DFT-PBEsol run on MgIrLi2 (No. 139) finished: formation energy = -0.03 eV/atom